First-principles data

Q: What does r²SCAN give for a Zn atom (with a share of the trapped electrons; neighbours O at 1.92, 1.93 and 2.03 Å; nearest metal In at 2.65 Å; 4.23 Å from the defect) at interstitial H (charge -1; as a hydroxyl; nearest metals Ga at 2.5 Å, Zn at 2.6 Å, Zn at 2.7 Å, In at 2.7 Å and Zn at 2.8 Å) in a-InGaZnO4 (cooling rate 270 K/ps) (remark: not checked against measurements; a learned potential made the glass; it may ionize in a larger cell; metals trap two of the electrons, and in HSE06 such forms are almost never as stable as charge +1; includes a lasting rearrangement of the glass; without the cell's charged background, about 0.2 eV higher per unit of positive charge; with the core hole its sign may differ)?
A: The ΔE_B(Zn 1s, initial state) with respect to the pristine-film Zn average is 0.07 eV and the initial-state zinc 1s core-electron binding energy minus that of the same atom without the defect is 0.11 eV.